PBE run on MgRuO3 (space group R3c) finished: volume = 11 Å³ per atom